Simulation summary

rocksalt CNb (Fm$\bar{3}$m)
functional: DFT (PBE)
remark: the same as its TO mode, since it is a metal in this method
zone-centre longitudinal optic mode frequency: 517 1/cm

rock-salt TiN (Fm-3m)
functional: vdW-DF-cx
remark: the same as its TO mode, since it is a metal in this method
zone-centre longitudinal optic mode frequency: 537 1/cm

spinel Cr$_2$O$_4$Zn
functional: B3LYP
remark: the highest of several
zone-centre longitudinal optic mode frequency: 700 1/cm